DFT results

1. amorphous InGaZnO4, Zn atom (bonded to 4 O; 3.60 Å from the defect) at an O vacancy (charge 0; the missing O was bonded to 1 Ga and 2 Zn; nearest metals Ga at 1.5 Å, Zn at 1.5 Å, Zn at 2.2 Å, Ga at 3.2 Å and Ga at 3.6 Å): DFT (r2SCAN) (remark: not checked against measurements; a learned potential made the glass; with the core hole its sign may differ) initial-state Zn 1s binding-energy shift (relative to its element's mean in the defect-free film) -0.11 eV, initial-state Zn 1s binding-energy shift (relative to the same atom without the defect) 0.00 eV